| Crystal | System | Functional | Atomic-sphere magnetic moment of the MoF group at t = 15.34 fs [Bohr magnetons] | Atomic-sphere magnetic moment of the MoF group at t = 31.83 fs [Bohr magnetons] | Atomic-sphere magnetic moment of the MoF group at t = 50.34 fs [Bohr magnetons] | Atomic-sphere magnetic moment of the MoF group at t = 73.02 fs [Bohr magnetons] | Atomic-sphere magnetic moment of the MoF group at t = 99.17 fs [Bohr magnetons] | Atomic-sphere magnetic moment of the MoF group at t = 127.81 fs [Bohr magnetons] |
|---|---|---|---|---|---|---|---|---|
| initially bare Mo(100), then modified (added F: 1.3 per nm²) | recoil ejection of MoF from the surface, kick along the outward normal to the group MoF as a whole with ligands that it shared with its neighbours, which has 9 Mo-Mo and 1 F-Mo bonds to the surface and whose Mo lies 1.69 Å below the highest atom, 0.79 nm² cell at 0 K, one trajectory after a recoil of 7.926 eV | r2SCAN molecular dynamics | 0.00 | 2.46 | 3.07 | 3.60 | 3.66 | 3.89 |